DFT results

Task: estimate the HSE06 hybrid DFT result for Y on Hf's site in HfZrO4 (Pc) (polar orthorhombic phase, Hf and Zr in alternate (001) planes, charge 0, spin 1/2, about C1 symmetry, nucleus: Hf with 7 O at 2.02 to 2.22 Å, 2.21 Å from the atom with the most spin) (remark: a lower, rearranged state exists; the defect's images may have set the spin's place; the isotropic part lacks core polarization).
Answer: ¹⁷⁷Hf isotropic hyperfine parameter a_iso -21.8 MHz and ¹⁷⁷Hf anisotropic hyperfine parameter b (A∥ = a + 2b) -0.79 MHz